Simulation summary

* F at the (10-12)[1-210] symmetric tilt grain boundary in hcp Ru, substituting on the most open Ru site, one solute atom per 0.69 nm²: r2SCAN (remark: this method missed its lab check) E_seg vs. substitutional solute in bulk Ru (E_seg < 0: segregation favored) -0.80 eV